We ran r2SCAN meta-GGA on V6MoRh5 in P2/m and found that its formation energy is -0.32 eV per atom.

When BaCu3 in P6_3/mmc is calculated with r2SCAN meta-GGA, the formation energy is -0.03 eV per atom.

We ran r²SCAN+rVV10 on La6GeSi2Br3 in C2/m and found that its formation energy is -1.37 eV per atom.

When SrTiF5 in C2/c is calculated with r²SCAN+U, the formation energy is -3.91 eV per atom.